Computed values

- TiPtAuCu [I-4m2]: SG4 ρ0λ within the basal plane 36.58 10⁻¹⁶ Ω m², ρλ product along [001] 36.59 10⁻¹⁶ Ω m²
- TiNiIn [P6₃/mmc]: DFT (PBEsol) ρ0λ within the basal plane 23.16 10⁻¹⁶ Ω m², ρλ product along [001] 4.570 10⁻¹⁶ Ω m², isotropic Poisson ratio (VRH) 0.357, polycrystalline longitudinal elastic wave velocity vl 4.933 km/s, polycrystalline transverse sound velocity 2.327 km/s, Debye temperature derived from elastic moduli 314.2 K
- Zr₂CO [R-3m], +0.5% uniaxial strain along [0001]: r2SCAN meta-GGA ρ0λ within the basal plane 9.540 10⁻¹⁶ Ω m², ρλ product along [001] 29.35 10⁻¹⁶ Ω m², strain-induced change in total energy 0.255 meV atom⁻¹, uniaxial stress (+ tensile, − compressive) 1.298 GPa
- TiTaNb [I4mm]: r2SCAN meta-GGA ρ0λ within the basal plane 4.476 10⁻¹⁶ Ω m², ρλ product along [001] 6.686 10⁻¹⁶ Ω m²
- Ta [Im-3m], +2.4% uniaxial strain along [111]: WC ρ0λ within the basal plane 4.256 10⁻¹⁶ Ω m², ρλ product along [001] 4.138 10⁻¹⁶ Ω m²
- TaW₂Nb₂ [I4/mmm]: DFT (PBEsol) ρ0λ within the basal plane 5.907 10⁻¹⁶ Ω m², ρλ product along [001] 8.098 10⁻¹⁶ Ω m², isotropic Poisson ratio (VRH) 0.372, polycrystalline longitudinal elastic wave velocity vl 4.722 km/s, polycrystalline transverse sound velocity 2.134 km/s, Debye temperature derived from elastic moduli 280.5 K
- Sc₂Zr₂Ag [I4/mmm]: DFT (PBEsol) ρ0λ within the basal plane 9.841 10⁻¹⁶ Ω m², ρλ product along [001] 15.48 10⁻¹⁶ Ω m², isotropic Poisson ratio (VRH) 0.325, polycrystalline longitudinal elastic wave velocity vl 4.675 km/s, polycrystalline transverse sound velocity 2.380 km/s, Debye temperature derived from elastic moduli 286.9 K
- ZnNi2Ga [P4/mmm]: r2SCAN meta-GGA ρ0λ within the basal plane 7.120 10⁻¹⁶ Ω m², ρλ product along [001] 7.263 10⁻¹⁶ Ω m²
- MgSc₂C [R-3m], on the lattice of MgSc2O: DFT (PBEsol) ρ0λ within the basal plane 10.88 10⁻¹⁶ Ω m², ρλ product along [001] 46.56 10⁻¹⁶ Ω m²
- SrZn2 [P6/mmm]: BEEF-vdW ρ0λ within the basal plane 10.38 10⁻¹⁶ Ω m², ρλ product along [001] 12.72 10⁻¹⁶ Ω m²
- MgNi2Al [P4/mmm], on the lattice of MgPt2Al: r2SCAN meta-GGA ρ0λ within the basal plane 9.750 10⁻¹⁶ Ω m², ρλ product along [001] 11.23 10⁻¹⁶ Ω m²
- InSn₂ [I4/mmm]: DFT (PBEsol) (remark: doubtful: it relaxed to a cell whose proportions differ from the given one's by over 8%) ρ0λ within the basal plane 7.442 10⁻¹⁶ Ω m², ρλ product along [001] 8.836 10⁻¹⁶ Ω m²
- La2ScZn [P4mm]: N12 ρ0λ within the basal plane 11.27 10⁻¹⁶ Ω m², ρλ product along [001] 16.43 10⁻¹⁶ Ω m²
- Hf2Zr3Zn [P4/mmm]: DFT (PBEsol) ρ0λ within the basal plane 7.651 10⁻¹⁶ Ω m², ρλ product along [001] 18.62 10⁻¹⁶ Ω m², isotropic Poisson ratio (VRH) 0.335, polycrystalline longitudinal elastic wave velocity vl 4.061 km/s, polycrystalline transverse sound velocity 2.023 km/s, Debye temperature derived from elastic moduli 246.2 K
- IrB3 [P-6m2]: DFT (PBEsol) ρ0λ within the basal plane 11.13 10⁻¹⁶ Ω m², ρλ product along [001] 3.783 10⁻¹⁶ Ω m²
- Ta₂PtAl₃ [R-3m]: DFT (PBEsol) ρ0λ within the basal plane 16.53 10⁻¹⁶ Ω m², ρλ product along [001] 14.44 10⁻¹⁶ Ω m², isotropic Poisson ratio (VRH) 0.237, polycrystalline longitudinal elastic wave velocity vl 5.547 km/s, polycrystalline transverse sound velocity 3.258 km/s, Debye temperature derived from elastic moduli 433.1 K